Simulation summary

| Formula | Space group | Case | Theory | Result |
|---|---|---|---|---|
| rutile-type iridium(IV) oxide | - | Sb_Ir defect, 1 in 8 | GGA-PBEsol | lattice constant a 4.518 Å; lattice constant c 3.172 Å; mean distance from the doped site to its 6 nearest neighbours 2.007 Å; change in volume per atom 1.719 % |
| K1 La1 O4 Ru1 | #107 | under +3% of biaxial strain in the (001) plane | GGA-PBEsol | lattice constant a 3.970 Å; lattice constant c 12.27 Å |